H₁₂Si₁₀₈ model of a-Si:H with 10% H, reaction Si-Si + CH3OH → Si-OCH3 + H-Si of one molecule with one Si-Si bond, at one 2.38 Å bond picked as typical, with the attacked Si bonded to 4 Si, and the leaving Si to 4 Si at angles of 96°, 110° and 131° to the bond, in the product; r2SCAN+rVV10 (remark: a learned potential made the glass; the search may have missed a lower form); Bader charge on Si at the site of attack: 0.73 e; Bader charge on the leaving Si atom: 0.32 e; net atomic charge of the molecule's O from Bader analysis: -1.38 e; Bader charge on the transferred H atom: -0.65 e